First-principles data

Crystal	Space group	Theory	Result
C12H28Br12Cu6N4Pb	R-3	r2SCAN+rVV10	bulk modulus 23 GPa
half-Heusler NbCoSn	-	DFT (r2SCAN)	electrons per atom (filled shells, Nb 4d) 4.3; band centre from the valence band top (filled shells, Nb 4d) -1.82 eV; electrons per atom (filled shells, Co 3d) 7.9; band centre from the valence band top (filled shells, Co 3d) -1.38 eV; electrons per atom (filled shells, Sn 5s) 1.3; band centre from the valence band top (filled shells, Sn 5s) -7.67 eV
ScZnIn2	Ama2	DFT (r2SCAN)	electrons per atom (filled shells, In 5p) 2.4; band centre from the Fermi level (filled shells, In 5p) -3.42 eV
ScNb2Fe9	R-3m	DFT (r2SCAN)	shear modulus 90.6 GPa; Young's modulus 228 GPa; Poisson ratio 0.26; density 7.46 g/cm³; hydrostatic bulk modulus 159 GPa; universal anisotropy index 0.13
ZnCr5S8	I-4m2	DFT (r2SCAN)	bulk modulus 93 GPa
CrAm2SbO7	Imma	hybrid DFT (HSE06)	computed least direct gap 2.53 eV
TiPdZn6	Amm2	DFT (r2SCAN)	net moment 0.00 μB/atom
FeSb3(PO4)6	R3	r2SCAN+U	mean Bader basin volume (Fe) 7.2 Å³; mean Bader basin volume (Sb) 8.5 Å³; mean Bader basin volume (P) 2.8 Å³; mean Bader basin volume (O) 15.7 Å³
NH4Cu(HSeO3)2Cl	Pnma	r2SCAN+U	electrons per atom (filled shells, N 2p) 4.2; band centre from the valence band top (filled shells, N 2p) -7.33 eV; electrons per atom (filled shells, H 1s) 0.4; band centre from the valence band top (filled shells, H 1s) -7.29 eV; electrons per atom (filled shells, Cu 3d) 9.2; band centre from the valence band top (filled shells, Cu 3d) -3.27 eV
SrCaFeSnO6	F-43m	r2SCAN+U	site moments (Fe) 3.54 μB
C5H9NO3S	P212121	r2SCAN+rVV10	field gradient Vzz (N) -7.49 ×10²¹ V/m²; field gradient's asymmetry (N) 0.31; quadrupole coupling size (N) 3.70 MHz; highest NQR line (N) 3.06 MHz; field gradient Vzz (S) -23.6 ×10²¹ V/m²; field gradient's asymmetry (S) 0.66
V2Os3Si2	R3m	DFT (r2SCAN)	electrons per atom (filled shells, V 3d) 3.8; band centre from the Fermi level (filled shells, V 3d) -2.44 eV; electrons per atom (filled shells, Os 5d) 7.1; band centre from the Fermi level (filled shells, Os 5d) -3.17 eV; electrons per atom (filled shells, Si 3p) 2.9; band centre from the Fermi level (filled shells, Si 3p) -4.29 eV